According to DFT (PBE), MgZnO2 (11-20) in R-3m (slab thickness = 6.1 Å) has an ionization potential of 4.92 eV. At the DFT (PBEsol) level, WN (10-10) in P63mc (slab thickness = 7.5 Å) shows a γ_surf of 1.61 J/m².